Computed values

5-layer stack of MoS2 in AbA BcB CaC AcA BaB stacking, stacking sequence read from the bottom up, capital letters denote anions; rev-vdW-DF2 (remark: not checked against measurements); in-plane lattice constant held at the single-layer value: 3.163 Å; interlayer binding energy per van der Waals gap: 22.69 meV/Å²; ΔV (top vacuum − bottom vacuum): -63.0 mV; P_2D (out of plane, positive upward): -0.558 pC/m
3-layer stack of BN in Ab Ba Ab stacking, stacking sequence read from the bottom up, capital letters denote anions; r2SCAN+rVV10; in-plane lattice constant held at the single-layer value: 2.498 Å